First-principles data

Q: What does r2SCAN+U give for CsCrV2O7 (P2/c)?
A: The modulus of the chromium nuclear quadrupole coupling e²Qq/h is 11.9 MHz, the highest zero-field quadrupole resonance frequency of the Cr nuclei is 6.59 MHz, the main component V$_{zz}$ of the EFG tensor at V is -3.96 ×10²¹ V/m², the asymmetry parameter of the electric field gradient at V is 0.42, the modulus of the vanadium nuclear quadrupole coupling e²Qq/h is 4.97 MHz and the highest zero-field quadrupole resonance frequency of the V nuclei is 1.05 MHz.

Task: estimate the r2SCAN shifted to the HSE06 gap result for tetragonal CsF$_4$Ga (P4/mmm).
Answer: threshold energy for direct absorption of 1 per micrometer 8.26 eV, calculated absorption threshold measured from the band-gap energy 0.42 eV, threshold energy for direct absorption of 10 per micrometer 8.89 eV, direct-transition absorption coefficient α(589 nm) 0.00 per μm and theoretical maximum power conversion efficiency of a 0.5 μm thick solar cell from direct absorption 0.0 %

Task: estimate the r²SCAN result for hexagonal Fe$_2$Ga (P6$_3$/mmc).
Answer: ε″ (interband, 0.5 eV) 36, ε″ (interband, 0.75 eV) 22, ε″ (interband, 1 eV) 25, ε″ (interband, 1.25 eV) 22, ε″ (interband, 1.5 eV) 19 and ε″ (interband, 2 eV) 15

Q: What does r2SCAN+U+rVV10 give for monoclinic CaCl$_5$MnTl (C2/c)?
A: The effective mass of electrons is 1.60 mₑ.